Computed values

r2SCAN+SOC predicts that Zr3Ni2Ge4 in C2/m, monoclinic has a density of states within about 0.4 eV of the Fermi energy of 0.471 states/eV per atom.

HSE06 gives Al9TaTi2(100) in C2/m, monoclinic (20.5 Å film) a work function φ of 4.28 eV.

r2SCAN predicts that neutral antisite Si on the Mn sublattice (next to 11 Mn and 1 Si) in Mn8Si in I4/mmm, tetragonal (27-atom cell) (remark: doubtful) has a spin polarisation in the vicinity of the Fermi level of -10.13 %.

HSE06 gives the (001) surface of NbW in P4/nmm (6.5 Å film) a work function φ of 4.00 eV.

WC predicts that a vanadium dopant on a Zn site in zinc telluride (1 in 16) has a cell spin magnetic moment of 3 μB and a largest single-site spin moment (m_max) of 2.940 μB.

PBEsol gives TiZrAs2(11-20) in P63mc, hexagonal (3.7 Å film) a density of states within about 0.2 eV of the Fermi energy of 0.596 states/eV per atom.

HSE06 gives MnCo5Zn2 in I4/mmm a calculated band-gap energy of 0.00 eV.

rigid-ion Morse (force field) predicts that Sn3CaGeO9 in C2, monoclinic (remark: doubtful: it relaxed to a cell whose proportions differ from the given one's by over 8%) has a frequency of the highest optical mode at Γ in the computed cell of 868.4 cm-1 and a mixing enthalpy with respect to C2 CaGe4O9 and C2 CaSn4O9 of 68.59 meV/atom.

SOGGA gives barium tungstate(001) in P21/m, monoclinic (21.8 Å film) (remark: doubtful: the result may owe much to the strain of another method's geometry) a conduction band minimum below the vacuum level of 3.30 eV.

r2SCAN+SOC gives Au2Nb(001) in Cmcm, orthorhombic (4.8 Å film) a density of states within about 0.2 eV of the Fermi energy of 0.378 states/eV per atom.

HISS predicts that a two-dimensional crystal of Hf5S8Se2 in C2/m, monoclinic (2 layers) has a conduction band minimum below the vacuum level of 4.92 eV.

r2SCAN+D3(BJ)-ATM+SOC predicts that Cu4Ag3(010) in Cm, monoclinic (6.9 Å film) has a density of states within about 0.2 eV of the Fermi energy of 0.302 states/eV per atom.

DSH predicts that AuMgF5 in P-1, triclinic (remark: doubtful) has a calculated largest eigenvalue gap in the neighborhood of the Fermi level of 8.086 eV.

PBEsol gives AlGaSc2As4 in Amm2, orthorhombic an E_form of -0.51 eV/atom.

vdW-DF3-opt2 gives HfCu2S2Se(100) in C2/m, monoclinic (9.2 Å film) a calculated band-gap energy of 1.02 eV.

r2SCAN predicts that Y12SiGeTe6Se4 in C2/m has a mean bond length at the Si site for 6-fold coordination of 2.783 Å and a mean bond length at the Ge site for 6-fold coordination of 2.822 Å.

HSE06 predicts that InGaSSe in Pmn21 has a calculated band-gap energy of 1.89 eV.

PBEsol predicts that neutral antisite Zr on the La sublattice in ZrLa6O12 in R-3, rhombohedral (38-atom cell) has a density of states within about 0.4 eV of the Fermi energy of 0.937 states/eV per atom.

PBEsol gives a Rh dopant on a Pt site in L12 Ni3Pt in Pm-3m, cubic (1 in 8) a density of states within about 0.4 eV of the Fermi energy of 1.514 states/eV per atom, a spin polarisation in the vicinity of the Fermi level of -47.86 % and a largest single-site spin moment (m_max) of 0.772 μB.

HSE06 gives a two-dimensional crystal of TlMoOI4 in C2, monoclinic (3 layers) (remark: not the ground state) a conduction band minimum below the vacuum level of 4.97 eV.

r2SCAN predicts that a (10-10) thin film of Mo3CsTe3 (about 9 Å thick, with K for the outermost Cs) (remark: doubtful) has a work function φ of 3.26 eV.

r2SCAN gives an In dopant on a Rh site in Rh3W in P63/mmc, hexagonal (1 in 18) an a-axis lattice constant of 5.499 Å, a c of 4.380 Å, an average nearest-neighbor distance at the 12-coordinate dopant site of 2.776 Å and a volumetric strain based on volume per atom of 1.866 %.

PBEsol predicts that a neutral Sr vacancy in Sr2Pd4GeBi3 in P-4m2, tetragonal (30-atom cell) has a density of states within about 0.4 eV of the Fermi energy of 0.519 states/eV per atom.

r2SCAN+rVV10 gives a neutral Se vacancy (site 8 of 8) in Mo2WTaSe8 in Cm, monoclinic (24-atom cell) a density of states within about 0.4 eV of the Fermi energy of 0.183 states/eV per atom.

r2SCAN gives IrRuLa4(010) in Cmmm, orthorhombic (14.2 Å film) a work function φ of 2.66 eV.

HSE06 gives Ga substituting for Pb in PbB2ZrO6 in R-3 (1 in 7) a calculated largest eigenvalue gap in the neighborhood of the Fermi level of 2.486 eV, a calculated E_gap (HOMO-LUMO) of 1.430 eV, a cell spin magnetic moment of 1 μB and a largest single-site spin moment (m_max) of 0.425 μB.

SOGGA predicts that a neutral interstitial O atom in Co3IrSi2 in Pmc21, orthorhombic (24-atom cell) has a density of states within about 0.4 eV of the Fermi energy of 0.858 states/eV per atom, a spin polarisation in the vicinity of the Fermi level of -23.28 %, a cell spin magnetic moment of 6.878 μB and a largest single-site spin moment (m_max) of 0.950 μB.

r2SCAN predicts that Zr3O in P-31c has an a-axis lattice constant of 5.676 Å, a c of 10.34 Å, a volumetric mass density of 6.670 g/cm3, a mean nearest-neighbor separation of 2.298 Å and a mean bond length at the O site for 6-fold coordination of 2.300 Å.

HSE06 gives the (10-10) surface of Mo3Co3Al2 in R32 (6.0 Å film) (remark: doubtful: it includes the strain energy of another functional's geometry) a surface energy γ of 2.45 J m⁻².

HSE06 predicts that a Rh dopant on a Si site in tantalum disilicide in P3112, trigonal (1 in 18) has a ΔE_sub of 0.81 eV.

PBEsol gives La6CN2(001) in P-1, triclinic (8.3 Å film) a mean nearest-neighbor separation of 2.440 Å, a vertical distance between the film's topmost and bottommost nuclei of 5.881 Å and a minimum distance between any two atoms of 2.351 Å.

r2SCAN gives a Te dopant on an Y site in scheelite-type yttrium orthovanadate (1 in 4) a ΔE_sub of 9.63 eV.